Calculated properties

HfZr2PtSe8 (P2/m) / r²SCAN+D3(BJ) / calculated electronic band gap 0.70 eV
rhombohedral Ag3KRb2Sb2 (R-3m), -1% biaxial strain in the (10-10) plane / PBEsol+D3 / calculated electronic band gap 1.30 eV
rhombohedral AtCN (R3m) / rVV10 / calculated electronic band gap 3.34 eV
orthorhombic Cu2Se2TeTi (Imm2) / r²SCANh / calculated electronic band gap 1.11 eV
tetragonal S4V5 (I4/m) / PBEsol+DMFT / calculated electronic band gap 0.00 eV
tetragonal P4SSc5 (I4/mmm) / HISS / calculated electronic band gap 0.00 eV
tetragonal Cu2S5Sc2 (P42/m) / r2SCAN / calculated electronic band gap 0.00 eV
monoclinic CdHgSe3TeZn2 (Pm) / HSE06 / calculated electronic band gap 0.70 eV
tetragonal Pt2PuSi2 (P4/nmm), +1.5% biaxial strain in the (001) plane / HSE06 (remark: not the ground state) / calculated electronic band gap 0.00 eV
orthorhombic Cr5Nb6Ni (Immm), -1.2% uniaxial strain along [001] / r2SCAN / calculated electronic band gap 0.00 eV
rhombohedral MgS6SeZn6 (R3m), at 1.5 GPa / SG4 / calculated electronic band gap 1.57 eV
triclinic Br5Cs2Li2Na (P1), +1.5% uniaxial strain along [100] / HSE06 (remark: doubtful: the cell's symmetry or starting geometry may have kept it from a lower structure) / calculated electronic band gap 5.39 eV
Nb2Mn3Au (P63/mmc) / HISS (remark: doubtful: it relaxed to a cell whose proportions differ from the given one's by over 8%) / calculated electronic band gap 0.00 eV
monoclinic C10H10Cl2N2Pd (C2/m) / revM06 / calculated electronic band gap 5.88 eV
post-aragonite calcium carbonate, at 4 GPa / rMGGAC (remark: doubtful: the run may have ended in a false, metastable or unconverged electronic or spin state) / calculated electronic band gap 5.28 eV
H-type lanthanum disilicate (P-1), -1.6% uniaxial strain along [010] / HSE06 / calculated electronic band gap 6.91 eV
rhombohedral HfSe6TaZr (R3) / PBEsol / calculated electronic band gap 0.00 eV
monoclinic HgMgSe3TeZn2 (Cc) / LDA / calculated electronic band gap 0.52 eV
orthorhombic As2NdPd2Sr (Imm2) / HISS / calculated electronic band gap 0.00 eV
monoclinic Al2O7Sn2 (C2/c) / PBEsol / calculated electronic band gap 2.14 eV
La3Sn4Ge2 (C2/m) / HSEsol / calculated electronic band gap 0.00 eV
LiMgNiPb (F-43m) / PBEsol+DMFT / calculated electronic band gap 0.00 eV
orthorhombic AlIn3N5Y (Imm2) / mTASK / calculated electronic band gap 1.27 eV
tetragonal Fe2GeSbZr2 (I-42d), no spin / PBEsol / calculated electronic band gap 0.00 eV